Simulation summary

| Compound | Space group | System | Method | Remark | Result |
|---|---|---|---|---|---|
| Si-I | - | Fe in an interstitial position (Fe_i), charge 0, spin 1, about Td symmetry, nucleus: Si with 4 Si at 2.35 to 2.36 Å, 4.72 Å from the atom with the most spin, mean of 4 alike | DD-PBE0 on HSE06 geometries | - | integrated spin magnetization in the atom's Voronoi volume -0.005 electrons |
| RuF dissociation step (RuF(a) → Ru(a) + F(a)) on Ru(0001) with an existing silicon adlayer of 15.7 atoms/nm² | - | 1.02 nm² surface supercell | rev-vdW-DF2 | this method puts whole depositions too far uphill; the layer is metastable | reaction energy for separately adsorbed reactants and products -0.04 eV |
| amorphous InGaZnO4 of low density (5.24 g/cm³) | - | O atom (bonded to 1 In and 2 Ga; 2.79 Å from the defect) at an O vacancy holding two H (charge +2; as one H on metal and a hydroxyl; the missing O was bonded to 2 In and 1 Ga; nearest metals Ga at 1.8 Å, In at 2.3 Å, In at 2.4 Å, Ga at 3.2 Å and In at 3.4 Å) | HSE06 on r²SCAN geometries | such values missed their lab check; a learned potential made the glass | ¹⁷O quadrupolar coupling constant C_Q 5.26 MHz |
| HfO2 in the polar orthorhombic Pca2_1 phase | - | (111)-oriented film under +2% epitaxial (biaxial) strain, coherent switching by the shift-across (SA) path through Pbcm | r2SCAN meta-GGA | the same calculation in r2SCAN+rVV10 missed its lab check; real films switch at far lower fields | intrinsic coercive field from the maximum slope of the switching path, forward 18.6 MV/cm; theoretical intrinsic coercivity from the steepest slope of the polarization-reversal path, backward 18.5 MV/cm |
| RhHfSi | #62 | r2SCAN cell and atomic positions, with c > a > b | r²SCAN with spin–orbit coupling + Boltzmann transport with a constant mean free path | not checked against measurements | orbital magnetoresistance with the field perpendicular to the current (three-axis average, field × mean free path = 100 T nm) 1.4 %; orbital magnetoresistance with the field perpendicular to the current (three-axis average, field × mean free path = 1000 T nm) 39 %; longitudinal Lorentz-force magnetoresistance Δρ/ρ0 (three-axis mean, B × mean free path = 100 T nm) 0.43 %; longitudinal Lorentz-force magnetoresistance Δρ/ρ0 (three-axis mean, B × mean free path = 1000 T nm) 12 % |
| (CH3)3CNH adsorbate on the mixed molybdenum/nitrogen termination of beta-Mo2N(001) | - | - | rev-vdW-DF2 | this method missed its lab check | formation energy referenced to gas-phase CH4, NH3 and H2 1.23 eV |
| gaseous TiCl3(SMe) | - | name: trichloro(methanethiolato)titanium | CCSD(T)//ωB97X-D3(BJ) | not checked against measurements; a large triples correction | electron affinity at the fixed neutral geometry 2.01 eV; adiabatic electron affinity 2.48 eV; E(neutral) − E(anion) at the anion's equilibrium geometry 2.79 eV |
| gaseous CrO2Cl(NH2)⁻ | - | doublet, anion of: amidochlorodioxochromium | ωB97X-D3(BJ) | - | Hirshfeld charge of the chromium atom 0.56 e; partial charge per O atom (Hirshfeld) -0.44 e; Hirshfeld charge of the chlorine atom -0.38 e; Hirshfeld group charge q(NH2) of the amido ligand -0.29 e; Cr Hirshfeld spin population 1.01; spin population (Hirshfeld) of each oxygen atom -0.03 |
| amorphous In-Ga-Zn-O (In:Ga:Zn = 3:1:2) | - | Zn atom (bonded to 4 O at 1.89 to 2.06 Å), melt-quench model no. 1, without defects | LAK on r²SCAN geometries | such values missed their lab check; a learned potential made the glass | zinc-67 quadrupolar coupling C_Q -13.8 MHz |
| bare (111) face of copper | - | reaction [C8H17S]* + Ru(EtCp)2 → EtCp* + [C8H17S]Ru(EtCp) (Ru(EtCp)2 = bis(ethylcyclopentadienyl)ruthenium) at a full inhibitor layer of 1-octanethiol (bound by OctSH → C8H17S* + ½ H2; 6.1 per nm²), lateral cell area 1.48 nm², under 10 Pa of gas | transition-state theory on rev-vdW-DF2//r²SCAN+rVV10 | not checked against measurements; an inhibitor lifts off the surface, over an unknown barrier; from a constrained structure, not a true saddle; the final products' energy is unknown; with estimated vibrations | base-10 logarithm of the per-site net rate in s⁻¹ at 150 °C, assuming no competing reactions -100.6; base-10 logarithm of the per-site net rate in s⁻¹ at 250 °C, assuming no competing reactions -81.5; base-10 logarithm of the per-site net rate in s⁻¹ at 350 °C, assuming no competing reactions -68.5 |
| the gas-phase reaction BCpCl2 → BCpCl + Cl | - | - | ωB97M(2)//PBE0-D3(BJ) | not checked against measurements | bond-breaking enthalpy at 298 K 493.0 kJ/mol |
| B-substituted ZnO (P63mc, Zn-site dopant fraction 2.78%, dopant concentration 1.2×10²¹ cm⁻³) | - | periodically repeated neutral dopants, lattice constants fixed at the undoped r2SCAN values, no SOC | TASK on r²SCAN geometries | the same calculation in HSE06 missed its lab check | calculated energy gap change due to doping, between the band edges of host character -0.094 eV |